Compound	Space group	Case	Functional	Remark	Segregation energy to the dislocation with E_F at VBM + 0.42 eV, sign chosen so that positive means attraction [eV]	Segregation energy to the dislocation with E_F at VBM + 1.27 eV, sign chosen so that positive means attraction [eV]
GaAs (gallium arsenide)	F4̄3m, cubic	Be_i at the Ga-terminated core of the 30° Shockley partial, Burgers vector 1/6⟨112⟩, line along ⟨110⟩, glide plane (111), core structure: glide set, with its core atoms paired along the line, one defect per 16.0 Å of line	HSE06 on r²SCAN geometries	the same calculation in r2SCAN missed its lab check in Si; the core shifts or is rebuilt, so it depends on the defects' spacing; includes the potential of a charged line, which depends on the cell	1.43	1.47